Calculated properties

With r²SCAN, we obtain for monoclinic ZnMnPa₂O₈ (#5) a hole mass (at 12° from the normal to the ab plane) of 3.1 m_e, a hole mass (along b) of 5.8 m_e and a hole mass (at 12° from a) of 8.9 m_e. With r²SCAN, we obtain for cubic V₃Zn₃C (#227) a permittivity at 633 nm (ε1) of 0.90 and a permittivity at 633 nm (ε2) of 17. With r²SCAN, we obtain for orthorhombic YCo₂B₆ (#71) a volume of 8.8 Å³ per atom. Calculations on monoclinic SrCa₆Ir (#15) with r²SCAN yield a field gradient Vzz (Sr) of -0.61 ×10²¹ V/m², a field gradient's asymmetry (Sr) of 0.67, a quadrupole coupling size (Sr) of 4.47 MHz and a highest NQR line (Sr) of 0.717 MHz.